| formula | space group | case | method | remark | net spin on the atom (in its Voronoi cell) [electrons] | net s spin on the atom (in its PAW sphere) [electrons] | net p spin on the atom (in its PAW sphere) [electrons] |
|---|---|---|---|---|---|---|---|
| diamond cubic Si | Fd-3m | interstitial Nb, charge 0, spin 1/2, about C3v symmetry, nucleus: Si with 4 Si at 2.35 to 2.36 Å, 6.09 Å from the atom with the most spin, mean of 6 alike | hybrid DFT (HSE06) | sensitive to the k-mesh | 0.005 | 0.001 | 0.001 |